DFT results

MACE-MPA-0 (machine-learned potential) gives lead ferrotantalate (Pb<sub>2</sub>FeTaO<sub>6</sub>) in P4/mmm ([110]–[001] shear strain: +3.6%) (remark: not the ground state) an energy relative to the unstrained cell of 1.773 meV/atom and a shear stress of 2.165 GPa.